DFT results

| Formula | Symmetry | Functional | Remark | Result |
|---|---|---|---|---|
| monoclinic ZnCd<sub>4</sub>Te<sub>5</sub> | Cm | Stillinger-Weber (force field) | - | Voigt–Reuss–Hill shear modulus 20.06 GPa; VRH-averaged elastic modulus E 52.34 GPa |
| L10 MnPd | P4/mmm | SevenNet-0 (machine-learned potential) | not the ground state | Voigt–Reuss–Hill shear modulus 22.26 GPa; VRH-averaged elastic modulus E 63.24 GPa; elastic stiffness coefficient c<sub>11</sub> 151.3 GPa; elastic stiffness coefficient c<sub>12</sub> 122.6 GPa; elastic stiffness coefficient c<sub>13</sub> 141.4 GPa; elastic stiffness coefficient c<sub>33</sub> 147.5 GPa |